Simulation summary

We ran DFT-r2SCAN on Sn8Mg3Ba3 (space group Immm) and found that its mean Bader basin volume (Ba) is 30.2 Å³, its mean Bader basin volume (Mg) is 11.7 Å³ and its mean Bader basin volume (Sn) is 40.5 Å³.

When Sr3Cu2O7 (space group I4/mmm) is calculated with DFT-r2SCAN, the mean Bader basin volume (Sr) is 15.6 Å³, the mean Bader basin volume (Cu) is 6.9 Å³ and the mean Bader basin volume (O) is 12.3 Å³.

When Sn4Cu4Sr3 (space group Immm) is calculated with DFT-r2SCAN, the computed band gap with spin-orbit coupling is 0.00 eV.

We ran DFT-HSE06 on SnCoAs (space group P21/c) and found that its computed band gap is 0.00 eV.

When Ni13Y4C4 (space group Cmmm) is calculated with DFT-r2SCAN, the mean Bader basin volume (Y) is 14.0 Å³, the mean Bader basin volume (Ni) is 13.2 Å³ and the mean Bader basin volume (C) is 9.5 Å³.

We ran DFT-HSE06 on ScCeI6 (space group P-31m) and found that its computed band gap is 2.40 eV.

We ran DFT-r2SCAN on NaCsSeF6 (space group P312) and found that its hole mass (in the ab plane) is 14 m_e and its hole mass (along c) is 10 m_e.

When Fe3La2CaO9 (space group Pnma) is calculated with r²SCAN+U, the electrons per atom (filled shells, La 5d) is 1.2, the band centre from the valence band top (filled shells, La 5d) is -3.21 eV, the electrons per atom (filled shells, La 4f) is 0.2, the band centre from the valence band top (filled shells, La 4f) is -2.27 eV, the electrons per atom (filled shells, Fe 3d) is 5.6 and the band centre from the valence band top (filled shells, Fe 3d) is -5.73 eV.